MS2 gives hexagonal ZrV2B6 (P6/mmm) a theoretical energy gap of 0.00 eV.
DFT (PBEsol) gives hexagonal Hf2GeN (P63/mmc) ((0001) biaxial strain, ε_∥ = +2.4%, ε_⊥ = 0) a wavenumber of the lowest-lying optical phonon at the Brillouin zone centre (negative if imaginary) of 59.59 cm^-1.